DFT results

DFT-r2SCAN run on orthorhombic F1 O2 Sr3 (No. 63) finished: volume = 23 Å³ per atom
r2SCAN+U run on γII-Li₂FeSiO₄ finished: electron effective mass mn* (density of states) = 0.65 mₑ, conduction band effective density of states Nc at 300 K = 1.3e+19 cm⁻³, gap to the next-higher conduction band in the same spin channel = 0.24 eV, hole DOS mass mdh = 28 mₑ, effective density of states at the valence band edge at 300 K = 3.7e+21 cm⁻³, valence-band separation Ev1 − Ev2 within the VBM spin channel = 0.00 eV
r2SCAN+rVV10 run on cubic La1 Te8 Y6 (No. 225) finished: ε2^inter(3 eV) = 4.5, ε2^inter(5 eV) = 9.2
DFT-r2SCAN run on orthorhombic La1 P6 Si2 (No. 36) finished: stiffness matrix element C11 = 166 GPa, stiffness matrix element C12 = 30.9 GPa, stiffness matrix element C13 = 32.9 GPa, stiffness matrix element C22 = 125 GPa, stiffness matrix element C23 = 35.2 GPa, stiffness matrix element C33 = 107 GPa